First-principles data

* gas-phase dissociative ionization e⁻ + SiCl2(OSiMe3) → SiCl(OSiMe3) + Cl⁺ + 2 e⁻: PBE0-D3(BJ)//ωB97X-D3(BJ) (remark: not checked against measurements) thermochemical reaction threshold ΔE(0 K) 15.93 eV
* a-SiO2 (4.1 OH/nm²), surface O atom (bonded to Si, and to C of the adsorbate; accepting an H bond from O; 0.4 Å below the adsorbate-free surface's top heavy atom) beside reacted CH2 (turned into CH3 (with H from the slab, on O)), areal coverage of 0.69 per square nanometer: PBEsol ΔSCF on r²SCAN+rVV10 geometries (remark: its lab check passed, but had no case like this; one small patch, and a learned potential made the glass; the surface is metastable, as it has a lower form; other products may be lower) O 1s XPS peak position on a binding-energy scale zeroed at the adsorbate-free surface's vacuum level and calibrated with one measured line 538.71 eV, O 1s CLS relative to the substrate component 0.55 eV
* short-circuited SrRuO3/PbTiO3/SrRuO3 (001) capacitor with a tetragonal P4mm film and SrO-terminated electrodes, monodomain ferroelectric of 25 cation planes with TiO2 terminations, cubic-perovskite-type SrRuO3 epitaxially strained to it, atomically sharp interfaces: r²SCAN+rVV10 (remark: the same calculation in HSE06 missed its lab check; sensitive to spin; carriers spilled into the film in r2SCAN+rVV10, so barriers and fields reflect a pinned band edge, not the interface) conduction-band offset from the electrode Fermi level (P away from the interface) 1.74 eV, EC − EF at the interface that the polarisation points towards -0.31 eV, depth of the valence-band maximum below the electrode Fermi level (P away from the interface) 0.22 eV, p-type SBH (polarization into the interface) 2.28 eV
* sapphire (Al2O3), In at the Al position (In_Al), charge -1, spin 1/2, about C3 symmetry, nucleus: O with 3 Al at 1.80 to 1.90 Å and 1 In at 2.10 Å, 2.1 Å from the atom with the most spin, mean of 3 alike: DFT-HSE06 (remark: this charge is never the stable one) ¹⁷O isotropic hyperfine coupling constant -149 MHz, electron–nuclear dipolar coupling constant T for ¹⁷O (A∥ = A_iso + 2T) -16.0 MHz, net unpaired spin inside the atomic Voronoi polyhedron 0.109 electrons, s contribution to the site's PAW-sphere spin magnetisation 0.016 electrons, spin-up minus spin-down p occupation in the atom's PAW sphere 0.073 electrons
* gas-phase dissociative ionization e⁻ + GeMe2(NH2)2 → GeMe(NH2)2 + CH3⁺ + 2 e⁻: PBE0-D3(BJ)//ωB97X-D3(BJ) (remark: not checked against measurements) thermochemical reaction threshold ΔE(0 K) 13.21 eV
* CH3CH(CH3)OH on Mo(110) precovered with 1.7 ethylbenzene molecules per nm², 1.75 nm² cell, PhEt: ethylbenzene: rev-vdW-DF2 (remark: this method missed its lab check on clean surfaces; the search may have missed a lower arrangement of the layer; the clean surface's cell may differ in width) E_ads − E_ads(clean surface), positive if weaker 0.20 eV
* interstitial La impurity in hydrogenated silicon carbonitride dielectric (amorphous SiCN:H, [H] = 39 at.%), in the 0 charge state, mean over the most stable site of each cell: PBEsol on r²SCAN geometries (remark: not checked against measurements; the glass is a bond-switching model) dissolution energy relative to bulk La 0.14 eV, formation energy with μ_La set to the energy of an isolated La atom -4.61 eV
* the reaction cyclo[CH(SiI2)CHCHCHCH]* → cyclo[CH(SiI)CHCHCHCH]* + I* on Ni/Si-terminated NiSi(111): harmonic transition-state theory on RPBE//rev-vdW-DF2 lg(k_fwd/s⁻¹) at 200 °C 13.0, lg(k_fwd/s⁻¹) at 300 °C 13.1, lg(k_fwd/s⁻¹) at 400 °C 13.1, log10 kb (s⁻¹ per site, unit coverages) at 300 °C 8.8
* surface reaction SiHCl3(a) → SiCl3(a) + H(a) on the Si termination of hexagonal MoSi2(10-11): r²SCAN+rVV10//rev-vdW-DF2 (remark: the same calculation in rev-vdW-DF2 missed its lab check; DFT didn't follow the whole path) activation energy from the adsorbed reactant 0.32 eV, transition-state energy relative to the gas-phase reactant -0.10 eV
* amorphous Ga-Zn oxide (Ga:Zn = 5:1), O atom (bonded to 3 Ga at 1.84 to 1.92 Å), defect-free, quenched sample 2: r²SCAN with semicore states (remark: such values missed their lab check; a learned potential made the glass) ¹⁷O quadrupolar coupling constant C_Q 5.28 MHz
* bare Mo(110) surface versus an amorphous Si3N4 surface with 4.3 NH2 per nm² and 4.3 NH per nm², initial uptake of MoCl5 after the inhibitor hexafluoroacetylacetone (enol) (100 Pa; a full layer wherever it stays), at 10 Pa precursor: transition-state theory on rev-vdW-DF2//r²SCAN+rVV10 (no better than guessing on published processes) (remark: this method missed its lab check on sticking probabilities; first steps on ideal surfaces, not a film's selectivity; one patch of a glass that a learned potential made; the limits are for a further step that takes 1 s or no time; the slab has a lower form; this approach missed its lab check on selectivity; uptake on Mo(110) is rough; uptake on Si3N4 is rough) lower limit of log10 of the uptake-rate ratio Mo(110)/Si3N4 at 400 °C -1.7, lower limit of log10 of the uptake-rate ratio Mo(110)/Si3N4 at 550 °C -3.8, upper limit of the log10 uptake-rate ratio Mo(110)/Si3N4 at 400 °C 1.6, upper limit of the log10 uptake-rate ratio Mo(110)/Si3N4 at 550 °C 1.4
* alpha-ThSi2-type LaSi2, DFT-r2SCAN optimised crystal structure: DFT-HSE06 (ρ₀λ)_a, constant mean free path 13.8 ×10⁻¹⁶ Ω m², ρλ along the c axis at constant λ 17.0 ×10⁻¹⁶ Ω m², ratio λ/⟨σ⟩ of mean free path to direction-averaged conductivity (constant λ) 14.7 ×10⁻¹⁶ Ω m²